Simulation summary

r2SCAN + Boltzmann transport with electron-phonon scattering predicts that ε-Ni₃N (remark: this method missed its lab check) has a phonon-limited resistivity at 295 K (along a) of 42.5 μΩ cm, a phonon-limited resistivity at 295 K (along c) of 16.7 μΩ cm, a phonon-limited resistivity at 295 K (from the conductivity's mean over directions) of 28.1 μΩ cm and an electron mean free path at 295 K, as ρλ over the phonon-limited resistivity of 5.01 nm.

PBEsol + Boltzmann transport with electron-phonon scattering gives L12 Al₃Lu (remark: the same calculation in r2SCAN missed its lab check) a phonon-limited resistivity at 295 K of 7.38 μΩ cm and an electron mean free path at 295 K, as ρλ over the phonon-limited resistivity of 17.1 nm.

r2SCAN with spin–orbit coupling + Boltzmann transport gives W₅Si₃ in I4/mcm (remark: the same calculation in r2SCAN missed its lab check; the mean free path is too short for Boltzmann transport to be reliable) a phonon-limited resistivity at 295 K (along a) of 55.7 μΩ cm, a phonon-limited resistivity at 295 K (along c) of 76.4 μΩ cm and a phonon-limited resistivity at 295 K (averaged over directions) of 61.2 μΩ cm.

PBEsol + Boltzmann transport predicts that LuOs₂Si₂ in I4/mmm (remark: the same calculation in r2SCAN missed its lab check) has a phonon-limited resistivity at 295 K (along a) of 18.2 μΩ cm, a phonon-limited resistivity at 295 K (along c) of 14.5 μΩ cm and a phonon-limited resistivity at 295 K (averaged over directions) of 16.8 μΩ cm.

r2SCAN + Boltzmann transport predicts that β-WB in Cmcm (remark: this method missed its lab check) has a phonon-limited resistivity at 295 K (along a) of 16.3 μΩ cm, a phonon-limited resistivity at 295 K (along b) of 12.1 μΩ cm, a phonon-limited resistivity at 295 K (along c) of 11.2 μΩ cm and a phonon-limited resistivity at 295 K (averaged over directions) of 12.9 μΩ cm.

r2SCAN + Boltzmann transport with electron-phonon scattering gives Zr₂Si in I4/mcm (remark: this method missed its lab check) a phonon-limited resistivity at 295 K (along a) of 30.9 μΩ cm, a phonon-limited resistivity at 295 K (along c) of 11.9 μΩ cm, a phonon-limited resistivity at 295 K (from the conductivity's mean over directions) of 20.1 μΩ cm and an electron mean free path at 295 K, as ρλ over the phonon-limited resistivity of 9.44 nm.

r2SCAN with spin–orbit coupling + Boltzmann transport predicts that Nb₂SnC MAX phase in P6₃/mmc (remark: the same calculation in r2SCAN missed its lab check) has a phonon-limited resistivity at 295 K (along a) of 14.3 μΩ cm, a phonon-limited resistivity at 295 K (along c) of 32.4 μΩ cm and a phonon-limited resistivity at 295 K (averaged over directions) of 17.6 μΩ cm.

r2SCAN with spin–orbit coupling + Boltzmann transport predicts that antifluorite Rh₂As (remark: the same calculation in r2SCAN missed its lab check) has a phonon-limited resistivity at 295 K of 4.57 μΩ cm, a phonon-limited resistivity at 373 K of 5.89 μΩ cm and a phonon-limited resistivity at 673 K of 10.9 μΩ cm.

RPBE + Boltzmann transport predicts that ε-NiIn (remark: the same calculation in r2SCAN missed its lab check) has a phonon-limited resistivity at 295 K (along a) of 29.8 μΩ cm, a phonon-limited resistivity at 295 K (along c) of 4.37 μΩ cm and a phonon-limited resistivity at 295 K (averaged over directions) of 10.1 μΩ cm.

r2SCAN + Boltzmann transport gives α-NbPd₃ (remark: this method missed its lab check) a phonon-limited resistivity at 295 K (along a) of 11.1 μΩ cm, a phonon-limited resistivity at 295 K (along c) of 19.9 μΩ cm and a phonon-limited resistivity at 295 K (averaged over directions) of 13.1 μΩ cm.

RPBE + Boltzmann transport with electron-phonon scattering predicts that fluorite-type PtGa₂ in Fm3̄m (remark: the same calculation in r2SCAN missed its lab check) has a phonon-limited resistivity at 295 K of 13.8 μΩ cm and an electron mean free path at 295 K, as ρλ over the phonon-limited resistivity of 6.07 nm.

r2SCAN + Boltzmann transport gives Mg in I4/mmm (remark: in this method it relaxed into a higher symmetry; the lattice has imaginary phonons at 295 K in one or more functionals) a phonon-limited resistivity at 295 K (along a) of 3.28 μΩ cm, a phonon-limited resistivity at 295 K (along c) of 3.29 μΩ cm and a phonon-limited resistivity at 295 K (averaged over directions) of 3.29 μΩ cm.